DFT results

According to CCSD(T)//ωB97X-D3(BJ), the separation of gas-phase Pt(O₂CH) into neutral Pt and O₂CH fragments (remark: not checked against measurements; a ground state's spin is unsure) has a bond dissociation energy at 0 K of 3.18 eV. At the B2GP-PLYP-D3(BJ)//ωB97X-D3(BJ) level, the gas-phase dissociation RuBr2(CO) → RuBr(CO) + Br (remark: not checked against measurements; a ground state's spin is unsure) shows a bond dissociation energy at 0 K of 2.91 eV. According to r2SCAN-D4//ωB97X-D3(BJ), the splitting of a free WHF₂ molecule into neutral WHF and F fragments (remark: not checked against measurements; a ground state's spin is unsure) has a bond dissociation energy at 0 K of 5.90 eV. According to r2SCAN-D4//ωB97X-D3(BJ), the gas-phase dissociation PtMe3(OH) → PtMe2(OH) + CH3 (remark: not checked against measurements) has a bond dissociation energy at 0 K of 1.93 eV. According to PBE0-D3(BJ)//ωB97X-D3(BJ), gas-phase InF₃(C₂H₄) fragmentation yielding InF₃ and C₂H₄ (remark: not checked against measurements) has a bond dissociation energy at 0 K of 0.76 eV. According to ωB97M-V//ωB97X-D3(BJ), the gas-phase dissociation MoCl3(NCMe)2 → MoCl2(NCMe)2 + Cl (NCMe: acetonitrile) (remark: not checked against measurements) has a bond dissociation energy at 0 K of 3.41 eV. According to ωB97M-V//ωB97X-D3(BJ), gas-phase TiCl₃(OH) fragmentation yielding TiCl₃ and OH (remark: not checked against measurements; unsure, as CCSD(T) disagrees) has a bond dissociation energy at 0 K of 4.19 eV. According to ωB97M-V//ωB97X-D3(BJ), the gas-phase dissociation SnH2(py) → SnH2 + pyridine (py: pyridine) (remark: not checked against measurements) has a bond dissociation energy at 0 K of 0.91 eV. At the PBE0-D3(BJ)//ωB97X-D3(BJ) level, the splitting of a free ScH₂(NH₂) molecule into neutral ScH(NH₂) and H fragments (remark: not checked against measurements) shows a bond dissociation energy at 0 K of 2.98 eV. At the CCSD(T)//ωB97X-D3(BJ) level, the splitting of a free CF₃CH₂OH molecule into neutral OCH₂CF₃ and H fragments (parent molecule: 2,2,2-trifluoroethanol) (remark: not checked against measurements) shows a bond dissociation energy at 0 K of 4.55 eV. At the ωB97M-V//ωB97X-D3(BJ) level, the gas-phase dissociation Ru(cod)(CO)3 → Ru(cod)(CO)2 + CO (cod: 1,5-cyclooctadiene) (remark: not checked against measurements) shows a bond dissociation energy at 0 K of 1.38 eV. According to PBE0-D3(BJ)//ωB97X-D3(BJ), the gas-phase dissociation Rh(acac)3 → Rh(acac)2 + acac (acac: acetylacetonato) (remark: not checked against measurements) has a bond dissociation energy at 0 K of 2.85 eV. At the CCSD(T)//ωB97X-D3(BJ) level, gas-phase SiO(OH) fragmentation yielding SiO and OH (remark: not checked against measurements) shows a bond dissociation energy at 0 K of 2.55 eV. At the ωB97M-V//ωB97X-D3(BJ) level, the gas-phase dissociation AlCl2(OH2) → AlCl(OH2) + Cl (remark: not checked against measurements) shows a bond dissociation energy at 0 K of 3.33 eV. According to r2SCAN-D4//ωB97X-D3(BJ), the gas-phase dissociation TiOBr → TiO + Br (remark: not checked against measurements) has a bond dissociation energy at 0 K of 3.96 eV. At the ωB97M-V//ωB97X-D3(BJ) level, bond breaking in a free GaS molecule to give neutral Ga and S atoms (remark: not checked against measurements) shows a bond dissociation energy at 0 K of 3.51 eV.